DFT results

Within rev-vdW-DF2//r²SCAN+rVV10, the reaction SiMe2(NMe2)2 → C6H17N2Si* + H* (by C-H scission; SiMe2(NMe2)2 = bis(dimethylamino)dimethylsilane) on Mo (110), bare (lateral cell area: 1.12 nm²) (remark: r2SCAN+rVV10 missed its lab check on barriers) is found to have a transition-state energy relative to the separated reactants of -1.28 eV.

Within r²SCAN, an In atom (bonded to 5 O; 3.85 Å from the defect) at an O vacancy holding one H (charge +1; as H on metal; the missing O was bonded to 2 Ga and 1 Zn; nearest metals Zn at 2.0 Å, Ga at 2.5 Å, Ga at 3.3 Å, In at 3.6 Å and In at 3.7 Å) in low-density a-InGaZnO4 (ρ = 4.75 g/cm³) (remark: not checked against measurements; a learned potential made the glass; includes a lasting rearrangement of the glass; without the cell's charged background, about 0.2 eV higher per unit of positive charge; with the core hole its sign may differ) is found to have an initial-state In 1s core-level binding energy shift relative to the In average in the defect-free film of 0.60 eV and an initial-state In 1s core-level binding energy shift relative to the same atom in the defect-free structure of 0.26 eV.

An O atom (neighbours Zn at 1.93 Å (which has 3 O), In at 2.07 Å (4 O), In at 2.10 Å (6 O); 2.83 Å from the defect) at an O vacancy holding one H (charge -1; as H on metal; the missing O was bonded to 3 In and 1 Zn; nearest metals In at 1.9 Å, Zn at 2.3 Å, In at 2.3 Å, In at 2.5 Å and In at 3.7 Å) in a-In–Ga–Zn–O with cation ratio In:Ga:Zn = 5:1:3 was studied in HSE06 on r²SCAN geometries (remark: such values missed their lab check; a learned potential made the glass; it may ionize in a larger cell; metals trap two of the electrons, and in HSE06 such forms are almost never as stable as charge +1; the sign means little, as η is near 1), where its ¹⁷O quadrupolar coupling constant C_Q equals -3.84 MHz and its quadrupole asymmetry parameter η equals 0.89.

the aqueous conversion of [Ge(C4H3O6)(OH)3]²⁻ (trigonal bipyramidal, singlet, ligand bound by 1 alcohol O and 1 carboxyl O, protonated at alcohol O) to [Ge(C4H3O6)(OH)3(H2O)]²⁻ (octahedral, singlet, ligand bound by 1 alcohol O and 1 carboxyl O, protonated at alcohol O) (balanced by liquid water; ligand, in any protonation state: L-tartrate) was studied in ωB97M-V/SMD//B3LYP-D4 with 12 explicit outer waters and a learned potential's vibrations (remark: not checked against measurements; unsure by about 10 kJ/mol), where its standard Gibbs energy change at 25 °C equals 2.0 kJ mol⁻¹.

gaseous n-C6H14⁺ (doublet, cation of: hexane) was studied in ωB97X-D3(BJ), where its Hirshfeld charge on each CH3 group equals 0.17 e, its least positive Hirshfeld partial charge among the CH2 groups equals 0.15 e, its max. signed Hirshfeld charge on one CH2 group equals 0.18 e, its Hirshfeld spin population per CH3 group equals 0.13, its minimum Hirshfeld spin population on a single CH2 group equals 0.17 and its highest Hirshfeld spin population among the CH2 groups equals 0.21.

An O atom (bonded to 2 Ga and 1 Zn; 3.30 Å from the defect) at an O vacancy holding two H (charge +2; as one H on metal and a hydroxyl; the missing O was bonded to 1 Ga and 3 Zn; nearest metals Ga at 1.7 Å, Zn at 2.1 Å, Zn at 2.2 Å, Zn at 2.7 Å and Ga at 3.0 Å) in a-In–Ga–Zn–O with cation ratio In:Ga:Zn = 1:3:2 was studied in r²SCAN (remark: such values missed their lab check; a learned potential made the glass; includes a lasting rearrangement of the glass), where its ¹⁷O quadrupolar coupling constant C_Q equals 5.07 MHz and its quadrupole asymmetry parameter η equals 0.45.

Within HSE06, polar orthorhombic HfO2 (space group Pca2_1) with 6.25% of the cations replaced by Al and 6.25% by V (zero pressure, one Hf28Al2V2O64 SQS) (remark: the polar phase is strongly distorted) is found to have a mean static relative permittivity at constant strain of 31.6, a static k value along the long a-axis at fixed strain of 19.9, an ε_22^S (static) of 34.7 and a static dielectric constant parallel to the polarization axis c at constant strain of 40.2.

the surface reaction Al(CH3)Cl_ads → AlCl_ads + CH3_ads at the Al/Co-terminated (110) surface of CoAl was studied in r²SCAN+rVV10//rev-vdW-DF2 (remark: this method puts whole depositions too far uphill; the slab's lower magnetic state isn't used), where its energy change of the surface reaction, each species adsorbed on its own equals -0.37 eV.